Computed values

formula, system, theory, remark, thermochemical threshold energy at 0 K [eV]
the gas-phase dissociative ionization e⁻ + AlF3(OMe2) → AlF2(OMe2)⁺ + F + 2 e⁻, -, ωB97M-V//ωB97X-D3(BJ), not checked against measurements, 13.08
gas-phase ion-pair formation e⁻ + Nb(NtBu)Cl2 → Nb(NtBu)Cl⁺ + Cl⁻ + e⁻, -, PBE0-D3(BJ)//ωB97X-D3(BJ), not checked against measurements, 8.17
dissociative attachment of a free electron to an isolated TeI molecule to form Te⁻ and I, -, PBE0-D3(BJ)//ωB97X-D3(BJ), not checked against measurements, 0.01
gas-phase ion-pair dissociation e⁻ + SnFBr → SnF⁺ + Br⁻ + e⁻, -, ωB97M-V//ωB97X-D3(BJ), not checked against measurements, 7.38
reaction Ru(CO)(NH3)(g) + e⁻ → Ru(NH3)⁺(g) + CO(g) + 2e⁻, -, ωB97M-V//ωB97X-D3(BJ), "not checked against measurements; unsure, as CCSD(T) disagrees", 8.07
gas-phase dissociative ionization e⁻ + Sc(MeCp) → Sc + MeCp⁺ + 2 e⁻, -, ωB97M-V//ωB97X-D3(BJ), not checked against measurements; a ground state's spin is unsure, 11.31
the gas-phase dissociative electron attachment e⁻ + Ge(OEt)3 → Ge(OEt)2⁻ + OEt, -, B2GP-PLYP-D3(BJ)//ωB97X-D3(BJ), not checked against measurements; a structure keeps a stray imaginary mode, 1.33
electron-impact cracking of AlH2(NH2) gas to AlH(NH2)⁺ + H + 2e⁻, -, CCSD(T)//ωB97X-D3(BJ), not checked against measurements, 10.52
gas-phase ion-pair formation e⁻ + Mg(OMe) → Mg⁺ + OCH3⁻ + e⁻, -, ωB97M-V//ωB97X-D3(BJ), not checked against measurements, 8.45
gas-phase dissociative ionization e⁻ + PO(OMe) → PO + OCH3⁺ (rearranged) + 2 e⁻, -, B2GP-PLYP-D3(BJ)//ωB97X-D3(BJ), not checked against measurements, 11.44
gas-phase ion-pair formation e⁻ + Ga(NEt2)2 → Ga(NEt2)⁺ + NEt2⁻ + e⁻, -, ωB97M-V//ωB97X-D3(BJ), not checked against measurements, 7.48
electron-impact cracking of CrO2Br gas to CrO2⁺ + Br + 2e⁻, -, PBE0-D3(BJ)//ωB97X-D3(BJ), not checked against measurements, 12.83
dissociative electron attachment to gas-phase PH(SiH3) yielding H⁻ and P(SiH3), -, PBE0-D3(BJ)//ωB97X-D3(BJ), not checked against measurements, 2.59
the gas-phase dissociative electron attachment e⁻ + CCl2I2 → CClI2⁻ + Cl, -, CCSD(T)//ωB97X-D3(BJ), not checked against measurements, 0.45
the gas-phase dissociative electron attachment e⁻ + SnMe3(Me-amd) → SnMe2(Me-amd) + CH3⁻, "Me-amd: N,N'-dimethylacetamidinato", r2SCAN-D4//ωB97X-D3(BJ), not checked against measurements, 2.69
the gas-phase ion-pair formation e⁻ + AcOnBu → nBu⁺ (rearranged) + OAc⁻ + e⁻, parent molecule: butyl acetate, PBE0-D3(BJ)//ωB97X-D3(BJ), not checked against measurements, 7.60
gas-phase dissociative electron attachment e⁻ + Si(CH2SiMe3)Cl3 → Si(CH2SiMe3)Cl2 + Cl⁻, -, ωB97M-V//ωB97X-D3(BJ), not checked against measurements, 1.28
gas-phase dissociative ionization e⁻ + Zr(vinyl)Cl3 → ZrCl3 + C2H3⁺ + 2 e⁻, -, ωB97M-V//ωB97X-D3(BJ), not checked against measurements, 11.84
gas-phase dissociative ionization e⁻ + BMe3(NMe3) → BMe2(NMe3)⁺ + CH3 + 2 e⁻, -, PBE0-D3(BJ)//ωB97X-D3(BJ), not checked against measurements, 8.13
gas-phase dissociative electron attachment e⁻ + SiPhF2 → SiPhF⁻ + F, -, B2GP-PLYP-D3(BJ)//ωB97X-D3(BJ), not checked against measurements, 4.31
gas-phase dissociative ionization e⁻ + Ru(cod)(CO)3 → Ru(CO)3 + cod⁺ + 2 e⁻, "cod: 1,5-cyclooctadiene", PBE0-D3(BJ)//ωB97X-D3(BJ), not checked against measurements, 10.83
dissociative electron attachment to gas-phase ScI2(OH) yielding I⁻ and ScI(OH), -, r2SCAN-D4//ωB97X-D3(BJ), not checked against measurements, 0.82
gas-phase dissociative electron attachment e⁻ + GaMe2(CH2tBu) → GaMe2⁻ + CH2tBu, -, ωB97M-V//ωB97X-D3(BJ), not checked against measurements, 2.15
the gas-phase dissociative ionization e⁻ + BF(NH3) → B(NH3)⁺ + F + 2 e⁻, -, r2SCAN-D4//ωB97X-D3(BJ), not checked against measurements, 13.25
gas-phase ion-pair formation e⁻ + SiH(OEt) → Si(OEt)⁺ + H⁻ + e⁻, -, PBE0-D3(BJ)//ωB97X-D3(BJ), not checked against measurements, 8.66
gas-phase dissociative electron attachment e⁻ + TiF2(NMe2) → TiF(NMe2)⁻ + F, -, PBE0-D3(BJ)//ωB97X-D3(BJ), not checked against measurements, 5.95
electron-attachment-induced SH loss from gas-phase SiH2(SH) giving SiH2⁻, -, ωB97M-V//ωB97X-D3(BJ), not checked against measurements, 1.77
the gas-phase ion-pair formation e⁻ + SiMe2(OSiMe3)2 → (CH3)3SiOSi(CH3)2OSi(CH2)(CH3)2⁺ (rearranged) + H⁻ + e⁻, parent molecule: octamethyltrisiloxane, PBE0-D3(BJ)//ωB97X-D3(BJ), not checked against measurements, 9.35
gas-phase dissociative ionization e⁻ + GeMe(NH2)3 → GeMe(NH2)2 + NH2⁺ + 2 e⁻, -, CCSD(T)//ωB97X-D3(BJ), not checked against measurements, 14.96
the gas-phase dissociative electron attachment e⁻ + ZrBr3 → ZrBr2⁻ + Br, -, CCSD(T)//ωB97X-D3(BJ), not checked against measurements; a ground state's spin is unsure, 2.92
electron-impact cracking of MgCl(OH) gas to Mg(OH)⁺ + Cl + 2e⁻, -, B2GP-PLYP-D3(BJ)//ωB97X-D3(BJ), not checked against measurements, 12.18
dissociative electron attachment to gas-phase TiF4(AsH3) yielding TiF3(AsH3)⁻ + F, -, PBE0-D3(BJ)//ωB97X-D3(BJ), not checked against measurements, 4.61